Computed values

- (001)-oriented Pb2B2O5 surface [P1]: r2SCAN E_surf 0.61 J/m^2
- Ba3CoN3 [P63/m], (20-21) surface: r2SCAN E_vac − EF 1.85 eV
- Sr4Ir6O19 [I23]: r2SCAN crystal elongation from the Wulff construction 1, flatness of the Wulff construction 1, average surface energy of the equilibrium crystal shape 1.121 J/m^2, E_form (5 nm NP) -1.439 eV/atom, equilibrium crystal shape (ECS) sphericity Ψ 0.96
- Rb2SeCl4 [I4/mmm]: r2SCAN calculated direct band gap 2.56 eV
- eta-carbide Mo3Ni3C: revTPSS atomic volume 11.7 Å3/atom
- Hf15Ti16CoAl16 [P-3m1]: r2SCAN ρ_calc 7.60 g/cc, crystal binding energy relative to isolated atoms 5.18 eV/atom, DOS at the Fermi level 0.84 per eV per atom
- LiAg14In [I4/mmm]: r2SCAN calculated electronic band gap 0.00 eV
- Pd2PtCu [Cmmm]: r2SCAN shear modulus μ 70 GPa, Young modulus 188 GPa